Relaxed structures from a DFT study of interstitial Pd inside the layer in free-standing monolayer 2H-MoSe2

They can include metastable forms and reference structures, such as a clean host or a free molecule. Learned potentials proposed many of the starting structures, and made any amorphous part.

A slab (Mo36PdSe72), relaxed in HSE06:
109
Lattice="19.6876 0 0 -9.8438 17.05 0 0 0 19" pbc="T T F"
Se -7.835 15.73 7.578
Se -0.143 2.377 7.802
Se -4.705 15.996 7.838
Se 3.288 1.89 7.874
Se 1.643 4.965 7.937
Se -6.46 13.122 7.931
Se 9.799 13.163 7.913
Se 4.75 16 7.934
Se 6.597 1.894 7.965
Se 9.871 1.895 8.019
Se 13.151 1.894 8.048
Se 8.218 4.739 8.014
Se 11.498 4.732 8.049
Se 4.929 4.759 7.983
Se -1.697 5.026 7.972
Se 3.297 7.639 8.02
Se 6.568 7.576 8.017
Se 9.85 7.559 8.031
Se -0.003 7.696 8.036
Se -4.899 10.395 8.03
Se -1.63 10.434 8.042
Se 1.633 10.437 8.03
Se 4.909 10.408 8.014
Se 8.189 10.376 8.011
Se 11.499 10.372 8.021
Se -3.21 13.201 7.994
Se 0.01 13.245 8.022
Se 3.231 13.211 8.017
Se 6.5 13.211 7.993
Se 8.079 16.029 7.958
Se -1.579 16.081 7.995
Se 1.616 16.086 8.028
Se 16.493 1.827 8.116
Se 14.771 4.738 8.067
Se 13.129 7.567 8.059
Se -3.312 7.661 8.062
Pd 1.206 0.663 8.746
Mo 1.627 3.115 9.548
Mo 11.511 14.056 9.467
Mo -6.305 16.874 9.453
Mo 18.431 0.785 9.61
Mo 4.93 2.834 9.59
Mo 8.21 2.833 9.649
Mo 3.292 5.734 9.647
Mo 9.84 11.341 9.636
Mo 8.196 14.109 9.597
Mo -4.853 14.181 9.592
Mo -3.239 17.029 9.61
Mo 9.845 -0.001 9.671
Mo 11.496 2.831 9.69
Mo 14.785 2.832 9.703
Mo -1.641 3.272 9.679
Mo 6.56 5.677 9.654
Mo 9.844 5.672 9.684
Mo 13.129 5.676 9.711
Mo -3.315 5.788 9.717
Mo -0.001 5.821 9.678
Mo 4.937 8.534 9.675
Mo 8.203 8.502 9.674
Mo 11.478 8.504 9.691
Mo -4.939 8.557 9.717
Mo -1.645 8.579 9.714
Mo 1.653 8.572 9.691
Mo -6.529 11.33 9.665
Mo 3.271 11.345 9.684
Mo 6.542 11.339 9.658
Mo -3.27 11.356 9.689
Mo 0.004 11.377 9.697
Mo -1.619 14.195 9.665
Mo 1.624 14.188 9.684
Mo 4.844 14.164 9.664
Mo 6.289 16.79 9.654
Mo 3.245 17.022 9.683
Se -8.314 16.2 10.706
Se 3.225 1.819 11.1
Se 16.526 1.808 11.244
Se -6.566 13.287 11.23
Se 9.88 13.276 11.231
Se 6.534 1.883 11.262
Se 9.832 1.894 11.323
Se 13.142 1.88 11.338
Se -0.007 2.188 11.269
Se 4.914 4.693 11.275
Se 8.188 4.717 11.312
Se 11.475 4.724 11.344
Se 1.663 4.834 11.322
Se 3.307 7.599 11.326
Se 6.566 7.557 11.323
Se 9.834 7.564 11.339
Se 4.931 10.413 11.333
Se 8.206 10.412 11.305
Se 11.478 10.422 11.311
Se 3.25 13.219 11.339
Se 6.557 13.237 11.285
Se -3.275 13.265 11.308
Se -0.008 13.267 11.346
Se 8.121 16.03 11.265
Se -4.862 16.06 11.267
Se -1.642 16.103 11.306
Se 1.604 16.091 11.334
Se 14.768 4.726 11.357
Se -1.659 4.976 11.422
Se 13.107 7.578 11.359
Se -3.307 7.661 11.379
Se 0.02 7.667 11.359
Se -4.927 10.448 11.361
Se 1.645 10.437 11.355
Se -1.637 10.457 11.364
Se 4.775 15.997 11.401

A slab (Mo36PdSe72, charge -2, net moment 2 μB), relaxed in HSE06:
109
Lattice="19.6876 0 0 -9.8438 17.05 0 0 0 19" pbc="T T F"
Se 3.279 1.897 7.139
Se 6.556 1.897 7.125
Se 9.842 1.898 7.111
Se 13.128 1.898 7.123
Se 16.406 1.898 7.137
Se -1.64 4.736 7.132
Se 1.638 4.735 7.133
Se 4.918 4.735 7.124
Se 8.201 4.739 7.114
Se 11.484 4.739 7.113
Se 14.767 4.736 7.123
Se -3.282 7.583 7.113
Se -0.001 7.578 7.116
Se 3.279 7.582 7.113
Se 6.561 7.581 7.111
Se 9.842 7.582 7.113
Se 13.124 7.581 7.111
Se -4.922 10.423 7.114
Se -1.642 10.423 7.111
Se 1.638 10.423 7.11
Se 4.919 10.422 7.112
Se 8.204 10.427 7.124
Se 11.481 10.427 7.124
Se -6.566 13.268 7.133
Se -3.285 13.266 7.116
Se -0.002 13.263 7.11
Se 3.282 13.265 7.114
Se 6.564 13.267 7.131
Se 9.843 13.265 7.138
Se -4.928 16.107 7.133
Se -1.642 16.105 7.114
Se 1.638 16.105 7.112
Se 4.925 16.106 7.131
Se -0.001 1.876 7.209
Se -8.224 16.116 7.21
Se 8.221 16.116 7.208
Mo 3.316 0.024 8.801
Mo 9.842 0.005 8.758
Mo 16.369 0.025 8.799
Mo 4.92 2.844 8.778
Mo 8.207 2.845 8.761
Mo 11.478 2.845 8.76
Mo 14.765 2.844 8.777
Mo 1.676 2.866 8.801
Mo 18.009 2.866 8.8
Mo -3.282 5.698 8.767
Mo -0.001 5.699 8.775
Mo 3.279 5.698 8.767
Mo 6.563 5.691 8.761
Mo 9.842 5.687 8.758
Mo 13.121 5.691 8.76
Mo -4.925 8.527 8.758
Mo -1.639 8.531 8.759
Mo 1.636 8.531 8.759
Mo 4.922 8.527 8.758
Mo 8.199 8.524 8.761
Mo 11.486 8.524 8.761
Mo -6.554 11.365 8.767
Mo -3.279 11.371 8.76
Mo -0.001 11.37 8.756
Mo 3.276 11.371 8.758
Mo 6.551 11.364 8.766
Mo 9.842 11.371 8.777
Mo -4.913 14.205 8.776
Mo -1.641 14.207 8.759
Mo 1.638 14.207 8.758
Mo 4.91 14.205 8.774
Mo 8.202 14.168 8.799
Mo 11.483 14.169 8.801
Mo -3.274 17.048 8.768
Mo 3.27 17.048 8.766
Mo -0.002 0.003 8.881
Se 3.301 1.91 10.448
Se 6.572 1.897 10.412
Se 9.843 1.896 10.407
Se 13.113 1.897 10.41
Se 16.383 1.91 10.446
Se 4.925 4.749 10.412
Se 8.204 4.741 10.405
Se 11.481 4.74 10.405
Se 14.759 4.749 10.411
Se -1.652 4.771 10.428
Se 1.649 4.771 10.428
Se -3.284 7.592 10.408
Se -0.001 7.595 10.412
Se 3.281 7.592 10.408
Se 6.56 7.582 10.407
Se 9.842 7.578 10.405
Se 13.125 7.582 10.407
Se -4.914 10.416 10.408
Se -1.639 10.424 10.405
Se 1.636 10.425 10.404
Se 4.912 10.416 10.407
Se 8.195 10.414 10.411
Se 11.489 10.413 10.412
Se -6.541 13.24 10.429
Se 6.538 13.24 10.427
Se 9.842 13.239 10.447
Se -3.271 13.257 10.413
Se -0.001 13.261 10.405
Se 3.268 13.258 10.411
Se -4.892 16.099 10.429
Se -1.632 16.102 10.408
Se 1.63 16.102 10.407
Se 4.888 16.098 10.426
Se -0.002 2.015 10.49
Se -8.104 16.047 10.49
Se 8.099 16.046 10.488
Pd 19.683 0.001 11.89

A slab (Mo36PdSe72, charge +2), relaxed in rev-vdW-DF2:
109
Lattice="19.8217 0 0 -9.9108 17.1661 0 0 0 19" pbc="T T F"
Se 0.024 2.166 7.447
Se -1.664 5.027 7.414
Se 4.726 16.094 7.414
Se 8.048 16.063 7.448
Se 13.176 1.906 7.527
Se 16.556 1.885 7.506
Se 14.848 4.802 7.526
Se 9.874 1.915 7.594
Se 1.699 4.829 7.609
Se 8.25 4.768 7.624
Se 11.54 4.782 7.579
Se 3.335 7.634 7.619
Se 6.624 7.62 7.631
Se 9.906 7.637 7.624
Se -3.331 7.714 7.565
Se 0.029 7.707 7.577
Se 13.189 7.657 7.594
Se -4.968 10.524 7.628
Se -1.662 10.522 7.6
Se 1.65 10.492 7.593
Se 4.967 10.461 7.619
Se -0.033 13.345 7.6
Se 3.25 13.288 7.577
Se 6.578 13.28 7.609
Se -1.687 16.207 7.628
Se 1.565 16.194 7.565
Se 6.586 1.902 7.664
Se 4.969 4.732 7.663
Se 8.298 10.497 7.663
Se 11.557 10.512 7.664
Se -3.321 13.362 7.66
Se 3.294 1.817 7.772
Se -6.61 13.373 7.78
Se 9.983 13.405 7.773
Se -4.975 16.204 7.78
Se -8.266 16.217 7.98
Mo 18.469 0.781 9.033
Mo -1.61 3.272 9.122
Mo 6.273 16.925 9.122
Mo 11.562 2.858 9.237
Mo 14.857 2.867 9.156
Mo 13.217 5.724 9.237
Mo -3.313 5.782 9.206
Mo -0.002 5.799 9.238
Mo 4.888 14.268 9.238
Mo 3.248 17.144 9.206
Mo 9.892 0.005 9.271
Mo 8.26 2.867 9.306
Mo 1.663 2.955 9.303
Mo 3.321 5.742 9.308
Mo 6.617 5.722 9.315
Mo 9.913 5.721 9.285
Mo -1.652 8.61 9.257
Mo 1.669 8.606 9.278
Mo 4.972 8.573 9.303
Mo 8.264 8.574 9.315
Mo 11.558 8.579 9.306
Mo 14.853 8.598 9.27
Mo -3.294 11.441 9.311
Mo 0.002 11.443 9.278
Mo 3.293 11.418 9.278
Mo 6.599 11.419 9.308
Mo 8.183 14.248 9.302
Mo -1.644 14.298 9.311
Mo 1.628 14.291 9.257
Mo 6.653 0.01 9.356
Mo 4.967 2.847 9.375
Mo 9.929 11.442 9.375
Mo 13.228 11.399 9.356
Mo -4.895 14.27 9.42
Mo -8.158 14.291 9.58
Mo -6.544 17.086 9.579
Pd -9.341 16.838 10.091
Se 16.62 1.849 10.686
Se 9.942 1.915 10.946
Se 13.251 1.906 10.868
Se -0.039 2.05 10.93
Se 14.885 4.738 10.868
Se 11.586 4.755 10.925
Se -3.315 7.647 10.92
Se 13.223 7.599 10.946
Se 0.003 7.676 10.938
Se 3.265 13.325 10.938
Se 1.631 16.213 10.92
Se 8.117 16.175 10.93
Se 6.651 1.926 11.027
Se 4.969 4.792 11.004
Se 8.281 4.773 10.979
Se -1.675 4.926 10.958
Se 1.633 4.855 10.961
Se 3.309 7.65 10.975
Se 6.616 7.624 10.991
Se 9.918 7.608 10.979
Se -4.918 10.441 10.995
Se 11.568 10.444 11.027
Se -1.632 10.479 10.962
Se 1.649 10.492 10.962
Se 4.94 10.476 10.976
Se 8.245 10.467 11.004
Se -3.219 13.303 11.034
Se 0.02 13.34 10.962
Se 6.523 13.324 10.961
Se -1.59 16.205 10.995
Se 4.808 16.154 10.958
Se 3.285 1.979 11.075
Se -6.472 13.192 11.109
Se 9.839 13.332 11.075
Se -4.75 16.175 11.109
Se -7.713 15.897 11.586

A slab (Mo36PdSe72, charge +1, net moment 1 μB), relaxed in rev-vdW-DF2:
109
Lattice="19.8217 0 0 -9.9108 17.1661 0 0 0 19" pbc="T T F"
Se -1.656 5.022 7.413
Se 4.735 16.089 7.414
Se 13.183 1.904 7.522
Se 16.564 1.88 7.507
Se 0.044 2.158 7.453
Se 14.853 4.797 7.522
Se 8.066 16.049 7.454
Se 9.877 1.915 7.59
Se 1.701 4.845 7.596
Se 8.249 4.768 7.622
Se 11.543 4.78 7.577
Se 3.333 7.64 7.611
Se 6.623 7.621 7.63
Se 9.907 7.639 7.622
Se -3.329 7.712 7.558
Se 0.028 7.712 7.569
Se 13.191 7.656 7.59
Se -4.968 10.523 7.623
Se -1.663 10.523 7.591
Se 1.646 10.493 7.585
Se 4.96 10.459 7.612
Se -0.034 13.345 7.591
Se 3.245 13.286 7.569
Se 6.564 13.27 7.595
Se -1.686 16.207 7.622
Se 1.569 16.193 7.559
Se 6.581 1.902 7.663
Se 4.964 4.732 7.662
Se 8.294 10.502 7.662
Se 11.554 10.516 7.663
Se -3.318 13.36 7.653
Se 3.289 1.806 7.781
Se -6.607 13.374 7.775
Se 9.992 13.417 7.782
Se -4.975 16.201 7.776
Se -8.236 16.2 7.948
Mo 18.49 0.77 9.032
Mo -1.599 3.261 9.117
Mo 6.288 16.92 9.118
Mo 11.567 2.855 9.232
Mo 14.866 2.862 9.152
Mo 13.222 5.722 9.232
Mo -3.308 5.782 9.199
Mo 0.001 5.81 9.232
Mo -1.651 8.613 9.248
Mo 1.626 14.289 9.249
Mo 4.879 14.26 9.232
Mo 3.25 17.14 9.199
Mo 9.895 0.002 9.264
Mo 8.262 2.866 9.301
Mo 1.67 2.989 9.3
Mo 6.616 5.722 9.31
Mo 9.914 5.72 9.28
Mo 3.317 5.756 9.303
Mo 1.667 8.611 9.27
Mo 4.966 8.576 9.298
Mo 8.264 8.576 9.31
Mo 11.56 8.578 9.301
Mo 14.856 8.595 9.264
Mo -3.291 11.439 9.303
Mo 0 11.444 9.27
Mo 3.287 11.417 9.27
Mo 6.584 11.416 9.303
Mo 8.155 14.224 9.3
Mo -1.641 14.297 9.303
Mo 6.656 0.007 9.351
Mo 4.962 2.849 9.372
Mo 9.925 11.445 9.372
Mo 13.233 11.399 9.351
Mo -4.888 14.266 9.412
Mo -8.145 14.285 9.576
Mo -6.533 17.079 9.577
Pd -9.335 16.837 10.102
Se 16.632 1.842 10.679
Se 9.945 1.913 10.939
Se 13.258 1.902 10.862
Se -0.021 2.053 10.919
Se 14.892 4.734 10.862
Se 11.589 4.753 10.918
Se -1.669 4.925 10.946
Se -3.311 7.646 10.912
Se 13.227 7.598 10.939
Se 0.002 7.682 10.931
Se 3.258 13.323 10.931
Se 4.811 16.148 10.946
Se 1.634 16.21 10.912
Se 8.126 16.159 10.917
Se 6.648 1.924 11.02
Se 4.963 4.795 10.997
Se 8.281 4.772 10.972
Se 1.636 4.875 10.964
Se 6.613 7.626 10.983
Se 9.919 7.609 10.972
Se 3.305 7.658 10.97
Se -4.915 10.439 10.987
Se 11.568 10.447 11.02
Se -1.632 10.48 10.954
Se 1.644 10.494 10.954
Se 4.931 10.474 10.97
Se 8.239 10.471 10.997
Se -3.215 13.3 11.026
Se 0.019 13.339 10.954
Se 6.506 13.312 10.965
Se -1.587 16.203 10.987
Se 3.279 1.973 11.066
Se -6.464 13.192 11.104
Se 9.843 13.342 11.066
Se -4.746 16.169 11.103
Se -7.706 15.894 11.587

A slab (Mo36PdSe72), relaxed in rev-vdW-DF2:
109
Lattice="19.8217 0 0 -9.9108 17.1661 0 0 0 19" pbc="T T F"
Se 0.127 2.239 7.329
Se 8.035 15.937 7.329
Se -1.63 4.936 7.437
Se 4.821 16.11 7.437
Se 16.654 1.829 7.502
Se 9.886 1.91 7.524
Se 13.22 1.89 7.466
Se 11.552 4.774 7.509
Se 14.884 4.772 7.466
Se 13.2 7.649 7.524
Se -3.31 7.686 7.509
Se 0.026 7.689 7.543
Se -1.663 10.52 7.542
Se -0.031 13.347 7.542
Se 3.265 13.299 7.543
Se 1.599 16.19 7.509
Se 6.576 1.917 7.605
Se 4.958 4.749 7.629
Se 1.711 4.845 7.598
Se 8.247 4.772 7.57
Se 3.326 7.642 7.597
Se 6.612 7.627 7.604
Se 9.902 7.638 7.57
Se -4.978 10.53 7.554
Se 1.65 10.492 7.562
Se 4.956 10.465 7.597
Se 8.277 10.498 7.629
Se 11.539 10.513 7.605
Se 6.571 13.262 7.598
Se -3.342 13.373 7.584
Se -1.697 16.212 7.554
Se 3.307 1.828 7.738
Se -6.674 13.428 7.727
Se 9.981 13.388 7.738
Se -5.056 16.232 7.727
Se -8.469 16.333 7.919
Mo 18.991 0.479 8.732
Mo 14.9 2.841 9.11
Mo -1.563 3.089 9.111
Mo 6.454 16.975 9.111
Mo 9.899 0 9.196
Mo 8.271 2.864 9.239
Mo 11.581 2.851 9.162
Mo 9.923 5.715 9.22
Mo 13.233 5.711 9.162
Mo -3.301 5.757 9.155
Mo -0.009 5.796 9.214
Mo -4.961 8.593 9.196
Mo -1.654 8.611 9.204
Mo 1.656 8.607 9.249
Mo 11.566 8.571 9.239
Mo -3.306 11.45 9.235
Mo -0.01 11.45 9.225
Mo 3.285 11.429 9.249
Mo -1.658 14.304 9.235
Mo 1.627 14.293 9.204
Mo 4.887 14.276 9.214
Mo 3.275 17.146 9.155
Mo 6.635 0.012 9.276
Mo 1.681 2.95 9.283
Mo 4.971 2.864 9.332
Mo 6.621 5.721 9.274
Mo 3.325 5.761 9.29
Mo 4.96 8.581 9.28
Mo 8.267 8.572 9.274
Mo 6.584 11.406 9.29
Mo 9.916 11.429 9.332
Mo 13.218 11.414 9.276
Mo 8.197 14.236 9.283
Mo -4.923 14.286 9.337
Mo -8.231 14.324 9.536
Mo -6.61 17.133 9.536
Pd -9.404 16.873 10.56
Se 16.59 1.866 10.69
Se 13.265 1.907 10.804
Se 11.605 4.744 10.848
Se 14.892 4.725 10.804
Se 9.958 1.907 10.868
Se -0.046 2.091 10.9
Se 8.298 4.763 10.917
Se -1.682 4.861 10.884
Se 1.635 4.86 10.94
Se -3.315 7.634 10.855
Se 9.936 7.598 10.917
Se 13.238 7.588 10.868
Se -0.018 7.674 10.903
Se -4.93 10.45 10.911
Se -1.654 10.49 10.898
Se 1.627 10.505 10.921
Se 3.256 13.345 10.903
Se 6.52 13.32 10.94
Se -0.001 13.354 10.898
Se -1.604 16.21 10.911
Se 1.642 16.22 10.855
Se 4.86 16.192 10.884
Se 8.077 16.161 10.901
Se 6.662 1.916 10.959
Se 3.304 1.982 11.039
Se 4.977 4.798 10.971
Se 6.62 7.622 10.95
Se 3.296 7.663 10.954
Se 11.582 10.439 10.959
Se 4.923 10.48 10.954
Se 8.244 10.457 10.971
Se -6.5 13.216 11.021
Se -3.245 13.318 10.951
Se 9.847 13.313 11.039
Se -4.785 16.187 11.021
Se -7.633 15.851 11.671

A slab (Mo36PdSe72, charge -1, net moment 1 μB), relaxed in r2SCAN+rVV10:
109
Lattice="19.822 0 0 -9.911 17.1663 0 0 0 19" pbc="T T F"
Se -7.901 15.853 7.569
Se -0.121 2.358 7.796
Se -4.734 16.106 7.827
Se 3.297 1.915 7.886
Se 1.652 4.989 7.933
Se -6.499 13.217 7.912
Se 9.872 13.282 7.913
Se 4.787 16.116 7.928
Se 8.137 16.135 7.948
Se 6.637 1.902 7.952
Se 9.936 1.906 8.007
Se 13.243 1.904 8.038
Se 4.953 4.799 7.968
Se 8.268 4.769 7.999
Se 11.577 4.763 8.034
Se -1.702 5.039 7.966
Se 6.609 7.631 8.001
Se 9.915 7.615 8.014
Se 13.22 7.619 8.041
Se -3.328 7.705 8.048
Se -0.003 7.74 8.026
Se 3.313 7.698 8.002
Se -4.929 10.465 8.012
Se -1.638 10.503 8.027
Se 1.643 10.51 8.016
Se 4.939 10.484 8
Se 8.241 10.459 7.993
Se 11.575 10.453 8.002
Se -3.228 13.292 7.98
Se 0.013 13.335 8.009
Se 3.254 13.306 8.008
Se 6.538 13.305 7.98
Se -1.584 16.187 7.979
Se 1.629 16.196 8.018
Se 16.607 1.838 8.115
Se 14.878 4.766 8.055
Pd 1.166 0.628 8.791
Mo -6.362 16.998 9.431
Mo 11.616 14.166 9.471
Mo 18.565 0.778 9.615
Mo 4.957 2.856 9.576
Mo 8.264 2.852 9.64
Mo 1.643 3.127 9.559
Mo 6.602 5.719 9.644
Mo 3.306 5.791 9.641
Mo 9.904 11.426 9.624
Mo 8.228 14.214 9.597
Mo -4.884 14.274 9.583
Mo -3.255 17.13 9.601
Mo 11.573 2.849 9.682
Mo 14.886 2.85 9.702
Mo -1.647 3.28 9.686
Mo 9.909 5.713 9.672
Mo 13.22 5.717 9.7
Mo -3.331 5.824 9.713
Mo -0.002 5.855 9.677
Mo -4.969 8.611 9.706
Mo -1.655 8.637 9.707
Mo 1.665 8.635 9.685
Mo 4.966 8.597 9.667
Mo 8.257 8.568 9.662
Mo 11.558 8.567 9.677
Mo -6.57 11.41 9.651
Mo -3.289 11.433 9.68
Mo 3.291 11.426 9.678
Mo 6.582 11.421 9.651
Mo 0.004 11.455 9.691
Mo -1.625 14.291 9.659
Mo 1.636 14.285 9.681
Mo 4.878 14.263 9.663
Mo 6.331 16.91 9.658
Mo 3.266 17.136 9.682
Mo 0.002 17.163 9.666
Se -8.32 16.265 10.825
Se 3.26 1.829 11.108
Se -6.601 13.372 11.234
Se 9.953 13.374 11.221
Se 16.623 1.827 11.256
Se 6.574 1.891 11.255
Se 9.896 1.907 11.322
Se 13.229 1.894 11.343
Se 0.001 2.182 11.284
Se 4.941 4.732 11.271
Se 8.24 4.751 11.307
Se 11.552 4.759 11.339
Se 1.677 4.875 11.328
Se 6.609 7.612 11.317
Se 9.9 7.621 11.33
Se 3.328 7.659 11.329
Se 4.962 10.485 11.332
Se 8.263 10.49 11.301
Se 11.554 10.5 11.303
Se 3.271 13.311 11.343
Se 6.594 13.325 11.295
Se -3.296 13.355 11.305
Se -0.008 13.356 11.347
Se 8.182 16.139 11.277
Se -4.908 16.171 11.255
Se -1.653 16.21 11.308
Se 1.613 16.201 11.338
Se 14.869 4.76 11.358
Se -1.668 5.001 11.431
Se 13.196 7.632 11.353
Se -3.328 7.711 11.378
Se 0.021 7.718 11.359
Se -4.959 10.518 11.354
Se -1.648 10.528 11.363
Se 1.655 10.51 11.356
Se 4.807 16.11 11.41

A slab (Mo36PdSe72, charge -1, net moment 1 μB), relaxed in rev-vdW-DF2:
109
Lattice="19.8217 0 0 -9.9108 17.1661 0 0 0 19" pbc="T T F"
Se -7.896 15.845 7.552
Se -0.126 2.37 7.775
Se -4.733 16.104 7.805
Se 3.303 1.918 7.867
Se 6.637 1.902 7.935
Se -1.703 5.045 7.945
Se 1.653 4.996 7.908
Se -6.497 13.214 7.897
Se 9.871 13.277 7.895
Se 4.784 16.113 7.908
Se 8.135 16.13 7.929
Se 9.936 1.905 7.992
Se 13.241 1.902 8.023
Se 4.953 4.801 7.951
Se 8.268 4.769 7.985
Se 11.577 4.762 8.02
Se 14.878 4.767 8.04
Se 6.608 7.631 7.986
Se 9.915 7.614 8.001
Se 13.22 7.619 8.027
Se -3.329 7.708 8.032
Se -0.003 7.743 8.009
Se 3.314 7.7 7.986
Se -4.929 10.465 7.998
Se -1.639 10.504 8.011
Se 1.643 10.511 8
Se 4.939 10.484 7.985
Se 8.241 10.456 7.979
Se 11.575 10.451 7.988
Se -3.229 13.291 7.964
Se 0.013 13.335 7.994
Se 3.253 13.304 7.992
Se 6.536 13.304 7.964
Se -1.585 16.186 7.964
Se 1.627 16.194 8.003
Se 16.604 1.837 8.103
Pd 1.164 0.627 8.773
Mo -6.358 16.998 9.427
Mo 11.615 14.161 9.471
Mo 18.562 0.78 9.604
Mo 4.958 2.857 9.574
Mo 8.263 2.851 9.641
Mo 1.645 3.135 9.551
Mo 6.601 5.72 9.645
Mo 3.305 5.791 9.639
Mo 9.903 11.423 9.625
Mo 8.228 14.212 9.595
Mo -4.885 14.275 9.581
Mo -3.257 17.13 9.6
Mo 11.573 2.848 9.683
Mo 14.883 2.851 9.702
Mo -1.649 3.289 9.682
Mo 9.908 5.712 9.674
Mo 13.221 5.717 9.701
Mo -3.328 5.827 9.713
Mo 0 5.855 9.674
Mo -4.969 8.612 9.708
Mo -1.656 8.638 9.707
Mo 1.665 8.636 9.684
Mo 4.965 8.598 9.667
Mo 8.255 8.567 9.664
Mo 11.558 8.566 9.679
Mo -6.57 11.409 9.654
Mo -3.289 11.433 9.68
Mo 3.291 11.425 9.679
Mo 6.582 11.422 9.652
Mo 0.004 11.455 9.691
Mo -1.627 14.291 9.658
Mo 1.635 14.284 9.681
Mo 4.876 14.262 9.663
Mo 6.323 16.904 9.656
Mo 3.265 17.133 9.683
Mo 0.001 17.162 9.667
Se -8.327 16.266 10.827
Se 3.255 1.828 11.113
Se -6.601 13.374 11.25
Se 9.952 13.372 11.237
Se 16.624 1.825 11.26
Se 6.572 1.891 11.271
Se 9.895 1.906 11.338
Se 0.007 2.178 11.289
Se 4.939 4.731 11.286
Se 8.239 4.75 11.323
Se 1.675 4.874 11.342
Se 6.608 7.612 11.334
Se 9.899 7.62 11.347
Se 3.327 7.658 11.343
Se 4.962 10.486 11.349
Se 8.262 10.489 11.318
Se 11.554 10.499 11.32
Se 6.593 13.327 11.31
Se -3.298 13.356 11.32
Se 8.19 16.14 11.284
Se -4.911 16.172 11.272
Se -1.656 16.21 11.323
Se 13.228 1.892 11.358
Se 11.552 4.757 11.355
Se 14.871 4.761 11.374
Se -1.666 5.002 11.448
Se 13.196 7.632 11.37
Se -3.326 7.713 11.395
Se 0.022 7.718 11.373
Se -4.959 10.519 11.372
Se -1.648 10.529 11.379
Se 1.654 10.51 11.372
Se 3.27 13.309 11.359
Se -0.009 13.356 11.363
Se 4.806 16.108 11.429
Se 1.611 16.199 11.354

A slab (Mo36PdSe72, charge -2), relaxed in rev-vdW-DF2:
109
Lattice="19.8217 0 0 -9.9108 17.1661 0 0 0 19" pbc="T T F"
Se -7.878 15.86 7.549
Se -0.099 2.329 7.779
Se -4.72 16.107 7.798
Se 3.315 1.928 7.868
Se 6.644 1.9 7.927
Se 4.951 4.808 7.945
Se -1.699 5.025 7.943
Se 1.655 4.983 7.907
Se -6.488 13.217 7.882
Se 9.874 13.303 7.898
Se 4.778 16.114 7.917
Se 8.106 16.117 7.927
Se 9.938 1.902 7.991
Se 13.242 1.896 8.027
Se 8.267 4.768 7.98
Se 11.579 4.759 8.016
Se 14.884 4.76 8.04
Se 6.605 7.633 7.98
Se 9.913 7.616 7.991
Se 13.223 7.618 8.015
Se -3.321 7.702 8.021
Se -0.001 7.733 8.006
Se 3.309 7.701 7.977
Se -4.922 10.463 7.983
Se -1.634 10.501 8.002
Se 1.641 10.51 7.994
Se 4.933 10.484 7.982
Se 8.236 10.466 7.97
Se 11.573 10.457 7.971
Se -3.222 13.292 7.954
Se 0.015 13.333 7.99
Se 3.25 13.305 7.994
Se 6.521 13.301 7.956
Se -1.578 16.184 7.958
Se 1.628 16.192 8.005
Se 16.6 1.834 8.112
Pd 1.116 0.567 8.825
Mo -6.358 17.008 9.407
Mo 1.655 3.112 9.546
Mo -8.181 14.174 9.466
Mo 18.555 0.777 9.598
Mo 4.963 2.858 9.557
Mo 8.266 2.85 9.636
Mo 6.601 5.723 9.639
Mo 3.298 5.8 9.632
Mo -6.565 11.41 9.635
Mo 6.574 11.424 9.648
Mo 9.904 11.43 9.61
Mo 8.199 14.207 9.593
Mo -4.88 14.273 9.57
Mo -3.249 17.125 9.59
Mo 11.573 2.846 9.682
Mo 14.877 2.848 9.711
Mo -1.657 3.282 9.692
Mo 9.909 5.714 9.665
Mo 13.223 5.718 9.693
Mo -3.321 5.83 9.709
Mo -0.001 5.844 9.671
Mo -4.964 8.61 9.693
Mo -1.654 8.637 9.699
Mo 1.665 8.636 9.679
Mo 4.96 8.597 9.661
Mo 8.255 8.573 9.654
Mo 11.56 8.571 9.664
Mo -3.285 11.432 9.668
Mo 3.285 11.423 9.677
Mo 0.004 11.452 9.685
Mo -1.623 14.289 9.653
Mo 1.631 14.281 9.683
Mo 4.872 14.258 9.667
Mo 6.309 16.909 9.669
Mo 3.257 17.127 9.692
Mo 0.001 17.157 9.667
Se -8.255 16.22 10.926
Se 3.269 1.82 11.101
Se -6.592 13.367 11.239
Se 9.96 13.384 11.214
Se 16.61 1.826 11.265
Se 6.572 1.89 11.262
Se 9.893 1.906 11.335
Se 0.004 2.163 11.283
Se 4.937 4.731 11.275
Se 8.24 4.752 11.315
Se 11.554 4.762 11.348
Se 1.676 4.862 11.331
Se 6.608 7.615 11.324
Se 9.901 7.626 11.333
Se 3.323 7.658 11.339
Se 4.958 10.483 11.344
Se 8.266 10.496 11.306
Se 11.555 10.505 11.303
Se 6.585 13.321 11.317
Se -3.298 13.355 11.31
Se 8.197 16.136 11.275
Se -4.917 16.173 11.256
Se -1.66 16.206 11.32
Se 13.221 1.893 11.366
Se 14.871 4.767 11.371
Se 13.198 7.636 11.355
Se -3.324 7.714 11.387
Se 0.022 7.712 11.364
Se -4.958 10.519 11.355
Se -1.65 10.526 11.371
Se 1.65 10.507 11.369
Se 3.265 13.305 11.36
Se -0.013 13.351 11.361
Se 4.798 16.103 11.44
Se 1.604 16.193 11.36
Se -1.667 5.003 11.451
